| Formula | Space group | Method | Remark | Mixing energy relative to Y2ZnAl and Y2ZnGa in the Fm-3m structure [meV per atom] |
|---|---|---|---|---|
| GaAl2Zn3Y6 | Immm | LDA | doubtful: it includes the strain energy of another functional's geometry | -1.569 |